DFT results

Ta₂AsP in Pmm2, No. 25; PET-OMAD-S (machine-learned potential); relative energy vs. the P6̄m2 ordering with 25% heteroatomic pairs 7.135 meV per atom